Q: What does PET-OMat-S (machine-learned potential) give for monoclinic In3BP4 [#6]?
A: The formation energy is -0.04 eV per atom.

Q: What does r²SCAN+D3(BJ) give for monoclinic Zr3TaSe8 [#10]?
A: The formation energy is -1.39 eV per atom.

Q: What does DFT (r2SCAN) give for Mn2Ni4PbGa [R-3m] (remark: doubtful: it includes the strain energy of another functional's geometry)?
A: The formation energy is -0.18 eV per atom.

Task: estimate the PW91 result for LuPdZnAl [F-43m].
Answer: formation energy -0.65 eV per atom

Q: What does DFT-PBE give for hexagonal Pd3Ni3GeSi2 [#174]?
A: The formation energy is -0.56 eV per atom.

Task: estimate the SevenNet-0 (machine-learned potential) result for trigonal In3BN4 [#156].
Answer: formation energy 0.18 eV per atom

Q: What does PBE+D3(BJ) give for trigonal Ag2CoGeO4 [#164]?
A: The formation energy is -0.84 eV per atom.

Q: What does vdW-DF-cx give for HfNbO4 [P-4m2] (remark: doubtful: it includes the strain energy of another functional's geometry)?
A: The formation energy is -3.12 eV per atom.

Task: estimate the DFT (r2SCAN) result for monoclinic TiTaNi2Si4 [#10] (remark: doubtful: it includes the strain energy of another functional's geometry).
Answer: formation energy -0.40 eV per atom

Q: What does PET-OMAD-S (machine-learned potential) give for tetragonal ordered Al0.5Ga0.5P [#115]?
A: The formation energy is -0.48 eV per atom.

Task: estimate the rSCAN result for hexagonal tin(IV) oxide [#180] (remark: doubtful: it includes the strain energy of another functional's geometry).
Answer: formation energy -1.40 eV per atom
Experimentally, SnO2 (tetragonal, P42/mnm) has a formation enthalpy of -580.7 kJ/mol, or -2.006 eV/atom (298 K).

Q: What does DFT-PBEsol give for tetragonal La2Rh2Cd [#127]?
A: The formation energy is -0.58 eV per atom.

Q: What does PBE+U give for orthorhombic Co2AlO4 [#74]?
A: The formation energy is -2.14 eV per atom.

Task: estimate the DFT-PBE result for tetragonal TaWO4 [#109] (remark: doubtful: it includes the strain energy of another functional's geometry).
Answer: formation energy -2.30 eV per atom

Task: estimate the PW91 result for orthorhombic ordered Ti0.5Zr0.5O2 [#65].
Answer: formation energy -3.38 eV per atom
When ZrTiO4 (Pbcn) is measured, the formation enthalpy is -2024.1 kJ/mol (298 K).

Task: estimate the DFT-PBE result for monoclinic Ga4P2AsSb [#8].
Answer: formation energy -0.30 eV per atom

Task: estimate the DFT-PBE result for rhombohedral CuInCl4 [#166] (remark: doubtful: it includes the strain energy of another functional's geometry).
Answer: formation energy -0.66 eV per atom

Q: What does MACE-MPA-0 (machine-learned potential) give for rhombohedral BaBi2HfO6 [#155]?
A: The formation energy is -2.09 eV per atom.

Q: What does PET-OMAD-S (machine-learned potential) give for tetragonal TaMoN [#119]?
A: The formation energy is -0.76 eV per atom.

Q: What does MACE-MPA-0 (machine-learned potential) give for Mn3Co6Ga2Ge [P-3m1]?
A: The formation energy is -0.26 eV per atom.

Q: What does DFT (LDA) give for tetragonal ordered PbS0.6Te0.4 [#139]?
A: The formation energy is -0.46 eV per atom.

Task: estimate the MACE-MPA-0 (machine-learned potential) result for hexagonal Ga2CO [#187].
Answer: formation energy -0.32 eV per atom

Q: What does SevenNet-0 (machine-learned potential) give for orthorhombic YVCoAg [#38]?
A: The formation energy is 0.22 eV per atom.

Task: estimate the DFT (LDA) result for monoclinic Cu4In3AlO8 [#12].
Answer: formation energy -1.51 eV per atom

Task: estimate the r²SCAN+rVV10 result for tetragonal Sr2MnFeO6 [#123] (remark: doubtful: it includes the strain energy of another functional's geometry).
Answer: formation energy -2.51 eV per atom

Q: What does PET-OMat-S (machine-learned potential) give for rhombohedral Mg3Zn5Se2Te6 [#160]?
A: The formation energy is -0.68 eV per atom.

Task: estimate the DFT-PBE result for orthorhombic MgCoNi [#38].
Answer: formation energy -0.12 eV per atom

Q: What does DFT-PBEsol give for Sc5Ga2N7 [C2/m]?
A: The formation energy is -1.50 eV per atom.

Q: What does DFT-PBEsol give for trigonal Nb3Mo3C2N4 [#164]?
A: The formation energy is -0.53 eV per atom.

Task: estimate the PET-OMat-S (machine-learned potential) result for tetragonal HfMoSe4 [#115] (remark: doubtful).
Answer: formation energy -0.48 eV per atom

Q: What does MACE-MPA-0 (machine-learned potential) give for C15 MgZn2?
A: The formation energy is -0.12 eV per atom.
Measurements on MgZn2 (MgZn2 type (C14), P63/mmc) find a formation enthalpy of -32.7 kJ/mol, or -0.113 eV/atom (298 K).

Q: What does DFT-PBEsol give for monoclinic AlB5N4P2 [#8]?
A: The formation energy is -0.56 eV per atom.